First-principles data

At the vdW-DF-cx level, SnSr<sub>2</sub>Se<sub>3</sub> (P-3m1, no. 164) shows a directional harmonic mean hole mass ⟨1/m<sub>h</sub>*⟩⁻¹ of 0.406 m_0.
According to DFT (r2SCAN), PbSnSi<sub>2</sub>Se<sub>6</sub> (P312, no. 149) (remark: doubtful: the gap is so narrow that the bands may be inverted) has a directional harmonic mean hole mass ⟨1/m<sub>h</sub>*⟩⁻¹ of 1.139 m_0.
At the DFT (r2SCAN) level, Sn<sub>4</sub>S<sub>2</sub>SeTe (Cm, no. 8) shows a directional harmonic mean hole mass ⟨1/m<sub>h</sub>*⟩⁻¹ of 0.114 m_0, a Hill-averaged shear modulus G<sub>H</sub> of 15.17 GPa, a Young's modulus E in the Hill approximation of 38.41 GPa, a Poisson's ratio from the Hill-averaged bulk and shear moduli of 0.266 and a longitudinal wave velocity of the polycrystalline aggregate of 2.948 km s⁻¹.
According to DFT (PBEsol), AuCaSrP (F-43m, no. 216) has a directional harmonic mean hole mass ⟨1/m<sub>h</sub>*⟩⁻¹ of 0.129 m_0, a Hill-averaged shear modulus G<sub>H</sub> of 29.00 GPa, a Young's modulus E in the Hill approximation of 74.07 GPa, a c<sub>11</sub> of 118.8 GPa and a c<sub>12</sub> of 23.72 GPa.
According to DFT (PBEsol), ZnMgSe<sub>2</sub> (P3m1, no. 156) has a directional harmonic mean hole mass ⟨1/m<sub>h</sub>*⟩⁻¹ of 0.344 m_0, a Hill-averaged shear modulus G<sub>H</sub> of 19.19 GPa, a Young's modulus E in the Hill approximation of 51.59 GPa, a relative energy E<sub>rel</sub> (reference: P-4m2 structure) of 2.94 meV atom⁻¹ and a Poisson's ratio from the Hill-averaged bulk and shear moduli of 0.344.
According to optB88-vdW, BiCa<sub>2</sub>I (R-3m, no. 166) has a directional harmonic mean hole mass ⟨1/m<sub>h</sub>*⟩⁻¹ of 0.363 m_0, a Hill-averaged shear modulus G<sub>H</sub> of 16.17 GPa, a Young's modulus E in the Hill approximation of 40.39 GPa, a c<sub>11</sub> of 52.77 GPa and a c<sub>12</sub> of 17.19 GPa.
At the rVV10 level, BaAs<sub>2</sub>O<sub>4</sub> (R-3m, no. 166) shows a directional harmonic mean hole mass ⟨1/m<sub>h</sub>*⟩⁻¹ of 0.854 m_0.
According to DFT (LDA), BeCd<sub>2</sub>S<sub>2</sub>Te (I-4m2, no. 119) has a directional harmonic mean hole mass ⟨1/m<sub>h</sub>*⟩⁻¹ of 0.428 m_0.
According to r²SCAN-L, Sn<sub>3</sub>S<sub>2</sub>Se<sub>4</sub> (P3m1, no. 156) has a directional harmonic mean hole mass ⟨1/m<sub>h</sub>*⟩⁻¹ of 0.652 m_0.
At the DFT (LDA) level, TiSi<sub>2</sub>C<sub>3</sub> (P3m1, no. 156) shows a directional harmonic mean hole mass ⟨1/m<sub>h</sub>*⟩⁻¹ of 0.822 m_0.
At the DFT (LDA) level, CaZrSiGeO7 (P1) (remark: doubtful) shows a directional harmonic mean hole mass ⟨1/m<sub>h</sub>*⟩⁻¹ of 3.040 m_0.
At the mBJ level, Pb<sub>2</sub>CdI<sub>6</sub> (C2/m, no. 12) shows a directional harmonic mean hole mass ⟨1/m<sub>h</sub>*⟩⁻¹ of 0.904 m_0.